YGa2AlN4 [#6], +0.8% isotropic strain within the (001) plane / PBEsol / cell length a: 5.241 Å / unit-cell parameter b: 3.332 Å / unit-cell edge length c: 5.816 Å / ρ_calc: 5.092 g/cm^3 / mean nearest-neighbour (NN) spacing: 1.948 Å / shortest Y–neighbor distance in the first coordination shell: 2.141 Å
CoIr2 [P-3m1], +2% biaxial strain in the (0001) plane / PBEsol / cell length a: 2.716 Å / unit-cell edge length c: 6.291 Å / ρ_calc: 18.32 g/cm^3 / mean nearest-neighbour (NN) spacing: 2.564 Å / shortest Co–neighbor distance in the first coordination shell: 2.564 Å / longest Co–neighbour distance in the first coordination sphere: 2.716 Å
CsCl-type CoSi / PBE / cell length a: 2.784 Å / ρ_calc: 6.694 g/cm^3 / mean nearest-neighbour (NN) spacing: 2.411 Å / shortest Si–neighbor distance in the first coordination shell: 2.411 Å / longest Si–neighbour distance in the first coordination sphere: 2.411 Å; vs experiment: CoSi (cubic, P213): density = 6.6 g/cm³
trigonal Se [P3221], -2% biaxial strain in the (11-20) plane / PBE+D3(BJ) / cell length a: 4.022 Å / unit-cell edge length c: 5.033 Å / ρ_calc: 5.466 g/cm^3 / mean nearest-neighbour (NN) spacing: 2.436 Å / shortest Se–neighbor distance in the first coordination shell: 2.436 Å / longest Se–neighbour distance in the first coordination sphere: 2.446 Å; vs experiment: unstrained Se (P3121): density = 4.82 g/cm³ (298 K); unstrained Se (gray, P3121): a = 4.36, c = 4.95 Å (298 K)